Q: What does r2SCAN+rVV10 give for the reaction Zr(NMe2)4 → Zr(NMe2)3* + NMe2* (dissociative adsorption) on bare monoclinic ZrO2(-111) (1.33 nm² cell) (remark: other bonds change too; the saddle covers only a later part of the step; so low a frequency is only rough)?
A: The imaginary wavenumber of the transition state (lower limit) is 46 cm^-1.